First-principles data

Calculations on Er-doped polar orthorhombic HfO2 (Pca2₁) with Er on 18.8% of cation sites and charge-compensating vacancies on 4.69% of O sites (mechanically free, single Hf26Er6O61 SQS, monodomain, long axis as 1, polarization as 3, sign of P taken from the fluorite reference) with DFT-HSE06 (remark: not checked against measurements; the polar phase is strongly distorted) yield an e31 piezoelectric coefficient of 0.37 C/m², an e32 piezoelectric coefficient of -0.07 C/m², an e15 piezoelectric coefficient of 0.24 C/m² and an e24 piezoelectric coefficient of 0.63 C/m².